* IrRhCoCu (P3m1), spins tetrahedral: DFT-PBEsol net magnetic moment μ 0.00 μ_B/atom
* FeMg6Ge2 (P-62m): DFT-PBEsol net magnetic moment μ 0.16 μ_B/atom
* Sc2PbSb (Cmcm): DFT (LDA) (remark: doubtful: it includes the strain energy of another functional's geometry) ΔH_f -0.72 eV per atom
* LiScTi2O6 (R3): RPA@r2SCAN ΔH_f -3.23 eV per atom
* FePbTeO6 (P-31c): DFT-PBEsol calculated band-gap energy 0.00 eV
* TiNbCo4 (R3m): DFT-r2SCAN (remark: doubtful) crystal density 8.225 g cm⁻³, average nearest-neighbor distance ⟨d_NN⟩ 2.497 Å, lattice parameter along the a axis 9.504 Å, cell parameter along the c axis 11.66 Å
* Hf2OF5 (Immm): DFT-r2SCAN ΔH_f -3.77 eV per atom
* Ca2Zn7Al (P-4m2), at the lattice parameters of Sr2Zn7Al: DFT-HSE06 electronic DOS in a window of about ±0.2 eV centered on the Fermi energy 0.403 states/eV per atom
* Ta2Ir5RuGe4 (I4/mmm): DFT-HSE06 ΔH_f -0.43 eV per atom
* Ag6Sn (R-3m): GFN1-xTB (tight binding) lowest ω_opt(Γ) (< 0 if imaginary) 49.96 cm-1
* monostrontium ruthenate (SrRuO3) (Imma), biaxially strained by -1% in the (010) plane: DFT-r2SCAN maximum first-shell Ru–neighbour separation r_max 1.999 Å, ε_⊥ (normal to the (010) plane) 0.690 %
* Na2UO3 (C2/m): DFT-r2SCAN ΔH_f -2.65 eV per atom